DFT results

PBEsol gives Rb2AuBr (R-3m) a formation energy per atom of -0.95 eV/atom.